crystal	space group	functional	separation of the two highest valence bands in the VBM spin channel [eV]
Ba3IrO6	Fm-3m	r²SCAN	0.20
GdHoCu2O2Se2	P4mm	r²SCAN	0.00
monoclinic Ba2CuSi2O7	-	r²SCAN	0.00
SrLaCrO4	I4mm	r²SCAN+U	0.28